Crystal & Space group & System & Method & Remark & Result \\
\hline
Ga2In6N & Fm-3m & - & vdW-DF-cx & doubtful & density of states within about 0.2 eV of the Fermi energy 0.298 states/eV per atom \\
rocksalt ZrN & Fm-3m & - & LDA (VWN) & - & density of states within about 0.2 eV of the Fermi energy 0.336 states/eV per atom; average Fermi velocity 10.11 10⁵ m/s \\
Y4Au2ZnGa & R-3m & - & DFT-LDA & - & density of states within about 0.2 eV of the Fermi energy 0.827 states/eV per atom \\
Hf2S & P63/mmc & - & WC & doubtful & density of states within about 0.2 eV of the Fermi energy 0.472 states/eV per atom \\
Co2Ni3 & C2/m & - & GGA-PBEsol & - & density of states within about 0.2 eV of the Fermi energy 1.151 states/eV per atom; spin polarisation in the vicinity of the Fermi level -71.52 %; max. atomic spin moment m_s 1.701 μ_B \\
Cr2MoC & Cmcm & +1.5% axial strain in the [100] direction & r²SCAN & - & density of states within about 0.2 eV of the Fermi energy 0.707 states/eV per atom; total energy per atom referenced to zero strain 2.636 meV/atom; σ_uniaxial (tensile > 0) 5.415 GPa \\
Co3MnHf2 & R-3m & -1.5% biaxial strain in (0001), no Poisson relaxation & DFT-LDA & - & density of states within about 0.2 eV of the Fermi energy 1.086 states/eV per atom; spin polarisation in the vicinity of the Fermi level 6.19 %; max. atomic spin moment m_s 1.219 μ_B \\
GaPt2Mg & Fm-3m & - & r²SCAN & - & density of states within about 0.2 eV of the Fermi energy 0.409 states/eV per atom; average Fermi velocity 8.411 10⁵ m/s \\
Ni5Pd2Fe2 & C2/m & biaxial ε_∥ = +3%, (010) plane & HSE & - & density of states within about 0.2 eV of the Fermi energy 0.364 states/eV per atom; spin polarisation in the vicinity of the Fermi level -44.00 %; max. atomic spin moment m_s 3.475 μ_B \\
YCaB2Se6 & R-3 & - & HSE & doubtful: the average over energy may be far from the value at the Fermi level itself, and can even change the other way & density of states within about 0.2 eV of the Fermi energy 0.604 states/eV per atom \\
ordered TiP0.5Sb0.5 & P63/mmc & -2% axial strain in the [11-20] direction & MVS & - & density of states within about 0.2 eV of the Fermi energy 0.334 states/eV per atom \\
SnNiAu2 & P4/mmm & - & WC & - & density of states within about 0.2 eV of the Fermi energy 0.605 states/eV per atom \\